Relaxed structures from a DFT study of atomic N adsorbed on Ir(111) precovered with 1.9 (MeCp) per nm²

They can include metastable forms and reference structures, such as a clean host or a free molecule. Learned potentials proposed many of the starting structures, and made any amorphous part.

A slab (C18H21Ir150), relaxed in rev-vdW-DF2 with the first 100 atoms held:
189
Lattice="13.643 0 0 -6.8215 11.8152 0 0 0 27.5" pbc="T T F"
Ir 1.364 0.788 6
Ir 4.093 0.788 6
Ir 6.821 0.788 6
Ir 9.55 0.788 6
Ir 12.279 0.788 6
Ir 0 3.151 6
Ir 2.729 3.151 6
Ir 5.457 3.151 6
Ir 8.186 3.151 6
Ir 10.914 3.151 6
Ir -1.364 5.514 6
Ir 1.364 5.514 6
Ir 4.093 5.514 6
Ir 6.822 5.514 6
Ir 9.55 5.514 6
Ir -2.729 7.877 6
Ir 0 7.877 6
Ir 2.729 7.877 6
Ir 5.457 7.877 6
Ir 8.186 7.877 6
Ir -4.093 10.24 6
Ir -1.364 10.24 6
Ir 1.364 10.24 6
Ir 4.093 10.24 6
Ir 6.822 10.24 6
Ir 0 0 8.228
Ir 2.729 0 8.228
Ir 5.457 0 8.228
Ir 8.186 0 8.228
Ir 10.914 0 8.228
Ir -1.364 2.363 8.228
Ir 1.364 2.363 8.228
Ir 4.093 2.363 8.228
Ir 6.822 2.363 8.228
Ir 9.55 2.363 8.228
Ir -2.729 4.726 8.228
Ir 0 4.726 8.228
Ir 2.729 4.726 8.228
Ir 5.457 4.726 8.228
Ir 8.186 4.726 8.228
Ir -4.093 7.089 8.228
Ir -1.364 7.089 8.228
Ir 1.364 7.089 8.228
Ir 4.093 7.089 8.228
Ir 6.821 7.089 8.228
Ir -5.457 9.452 8.228
Ir -2.729 9.452 8.228
Ir 0 9.452 8.228
Ir 2.729 9.452 8.228
Ir 5.457 9.452 8.228
Ir 0 1.575 10.456
Ir 2.729 1.575 10.456
Ir 5.457 1.575 10.456
Ir 8.186 1.575 10.456
Ir 10.914 1.575 10.456
Ir -1.364 3.938 10.456
Ir 1.364 3.938 10.456
Ir 4.093 3.938 10.456
Ir 6.822 3.938 10.456
Ir 9.55 3.938 10.456
Ir -2.729 6.301 10.456
Ir 0 6.301 10.456
Ir 2.729 6.301 10.456
Ir 5.457 6.301 10.456
Ir 8.186 6.301 10.456
Ir -4.093 8.665 10.456
Ir -1.364 8.665 10.456
Ir 1.364 8.665 10.456
Ir 4.093 8.665 10.456
Ir 6.821 8.665 10.456
Ir -5.457 11.027 10.456
Ir -2.729 11.027 10.456
Ir 0 11.027 10.456
Ir 2.729 11.027 10.456
Ir 5.457 11.027 10.456
Ir 1.364 0.788 12.684
Ir 4.093 0.788 12.684
Ir 6.821 0.788 12.684
Ir 9.55 0.788 12.684
Ir 12.279 0.788 12.684
Ir 0 3.151 12.684
Ir 2.729 3.151 12.684
Ir 5.457 3.151 12.684
Ir 8.186 3.151 12.684
Ir 10.914 3.151 12.684
Ir -1.364 5.514 12.684
Ir 1.364 5.514 12.684
Ir 4.093 5.514 12.684
Ir 6.822 5.514 12.684
Ir 9.55 5.514 12.684
Ir -2.729 7.877 12.684
Ir 0 7.877 12.684
Ir 2.729 7.877 12.684
Ir 5.457 7.877 12.684
Ir 8.186 7.877 12.684
Ir -4.093 10.24 12.684
Ir -1.364 10.24 12.684
Ir 1.364 10.24 12.684
Ir 4.093 10.24 12.684
Ir 6.822 10.24 12.684
Ir 2.721 0.015 14.914
Ir 5.451 0.013 14.898
Ir 8.188 0.002 14.893
Ir -1.365 2.368 14.902
Ir 1.379 2.356 14.91
Ir 4.088 2.366 14.914
Ir 6.814 2.366 14.897
Ir 9.546 2.381 14.914
Ir -0.009 4.721 14.905
Ir 2.744 4.717 14.909
Ir 5.442 4.726 14.915
Ir 8.195 4.718 14.909
Ir 10.909 4.727 14.912
Ir -4.083 7.079 14.903
Ir -1.381 7.083 14.909
Ir 1.366 7.086 14.893
Ir 4.091 7.1 14.908
Ir 6.82 7.097 14.906
Ir 2.746 9.445 14.904
Ir 8.175 9.448 14.905
Ir -2.733 9.452 14.891
Ir 0 9.452 14.891
Ir 5.454 9.456 14.912
Ir 4.107 11.81 14.911
Ir 6.809 11.812 14.913
Ir 1.34 3.958 17.049
Ir 8.164 6.317 17.044
Ir 2.688 11.042 17.044
Ir -0.011 1.583 17.067
Ir 5.483 1.559 17.149
Ir 8.173 1.557 17.07
Ir 10.912 1.564 17.053
Ir 6.829 3.947 17.051
Ir 0.028 6.324 17.054
Ir 2.704 6.313 17.071
Ir 5.459 6.291 17.058
Ir -4.085 8.679 17.064
Ir -1.362 8.69 17.079
Ir 1.342 8.66 17.07
Ir -5.442 11.027 17.061
Ir -2.728 10.991 17.056
Ir 0.004 11.021 17.074
Ir -1.342 3.924 17.154
Ir 6.845 8.651 17.166
Ir 2.714 1.555 17.271
Ir 9.525 3.921 17.275
Ir 4.097 3.962 17.277
Ir -2.716 6.331 17.263
Ir 4.066 8.648 17.267
Ir 5.459 11.056 17.272
C 5.011 1.841 19.211
C -1.843 4.202 19.21
C 6.332 8.947 19.218
C 3.622 1.27 19.256
C 2.647 2.325 19.312
C 4.789 3.328 19.262
C 3.381 3.623 19.313
C 10.398 3.657 19.259
C 9.446 4.735 19.308
C -2.035 5.693 19.253
C -3.435 6.016 19.306
C 4.938 8.383 19.261
C 3.969 9.446 19.305
C 6.119 10.436 19.263
C 4.713 10.737 19.306
H 3.454 0.267 19.657
H 10.205 2.666 19.678
H 5.557 3.987 19.674
H -1.253 6.34 19.656
H 4.758 7.388 19.674
H 2.973 9.357 19.74
H 6.889 11.089 19.68
H 4.287 11.639 19.747
H 1.66 2.225 19.764
H 2.956 4.521 19.762
H 8.454 4.66 19.756
H -3.836 6.925 19.752
H 6.128 0.184 20.049
H 7.006 1.727 20.049
H -0.756 2.536 20.065
H 0.132 4.082 20.086
H 7.408 7.288 20.096
H 8.313 8.825 20.085
C 6.015 1.269 20.192
C -0.861 3.623 20.209
C 7.316 8.378 20.221
H 5.686 1.456 21.233
H -1.206 3.809 21.244
H 6.978 8.583 21.255
